Simulation summary

With LDA, we obtain for CdGeAsSb [Cc] an atomic volume of 27.1 Å³/atom.

With HSE06, we obtain for Na2Be2PAs [P-6m2] a calculated Eg of 1.92 eV.